Calculated properties

| Crystal | Symmetry | Functional | Result |
|---|---|---|---|
| trigonal MnRhIrO₆ | P-31c | r²SCAN+U | V/N 10.6 Å³ per atom |
| orthorhombic Ra₂PbF₆ | Immm | r2SCAN meta-GGA | formation enthalpy -3.55 eV atom⁻¹ |
| Yb2P2O7 | C2/m | r2SCAN meta-GGA | mean Yb Bader volume 15.7 Å3; mean P Bader volume 2.8 Å3; mean O Bader volume 15.7 Å3 |
| monoclinic Ca₃Zn₂In₄ | C2/m | r2SCAN meta-GGA | formation enthalpy -0.49 eV atom⁻¹ |
| monoclinic YZrFe₂Ge₂C | Cm | r2SCAN meta-GGA | net magnetization 0.00 μB/atom |
| La4PtN2Te2 | C2/m | r²SCAN+rVV10 shifted to the HSE06 gap | principal index of refraction at λ = 589 nm with vibration direction 4° from c 3.35; 589 nm index of refraction with vibration direction approximately normal to (100) 3.67; refractive index along the b axis at 589 nm 3.80 |
| tetragonal FeCoIr₂ | P4/mmm | r2SCAN meta-GGA | ρλ product along the least favorable axis 12.1 ×10⁻¹⁶ Ω m² |
| hexagonal CaScAu₂Si₂ | P-6m2 | r2SCAN meta-GGA | formation enthalpy -0.76 eV atom⁻¹ |